First-principles data

HgCd$_{2}$S$_{3}$ (Imm2) by rSCAN -> calculated band gap 0.72 eV
ZnAlAsS (R3m), (11-20) surface, 3.9 Å film by HISS -> calculated band gap 3.72 eV
BaLuAgS3 (Cmcm) by HSE -> calculated band gap 2.44 eV
Ga4NbVP2O16 (I-4) by PBEsol0 -> calculated band gap 6.32 eV
Ni$_{3}$Ba(10-10) slab (P6$_{3}$/mmc), 10.6 Å slab by GGA-PBEsol -> calculated band gap 0.00 eV
HgPF$_{6}$Br (P1) by vdW-DF3-opt2 -> calculated band gap 1.84 eV
La2Rh2Zn, (001) film, about 12 Å thick (on the ordered crystal's own axes), with Pt for the outermost Rh by optB88-vdW -> calculated band gap 0.00 eV
SnC$_{3}$Si$_{12}$ (Fmm2) by GGA-PBEsol -> calculated band gap 0.00 eV
ordered GaSe$_{0.5}$S$_{0.5}$ (P2/m), freestanding sheet, number of layers: 2 by rVV10 -> calculated band gap 1.22 eV
AlNiNO(101) slab (P4/nmm), 12.5 Å slab by HSE -> calculated band gap 0.00 eV
GaInSSe (P3m1), freestanding sheet, number of layers: 4 by HISS -> calculated band gap 2.09 eV
NiCo$_{2}$Fe$_{2}$(11-20) slab (R3m), 4.9 Å slab by HSE12s -> calculated band gap 0.00 eV
ZnLiFrPo$_{2}$ (I-4m2) by r²SCAN -> calculated band gap 1.03 eV
Zn$_{2}$CdMgTe$_{4}$(11-20) slab (P3m1), 6.6 Å slab by HISS -> calculated band gap 3.26 eV
ReKClF$_{5}$ (I4mm) by GGA-PBEsol -> calculated band gap 0.00 eV
InBi$_{2}$S$_{4}$Cl(010) slab (C2/m), 3.9 Å slab by HSE -> calculated band gap 3.30 eV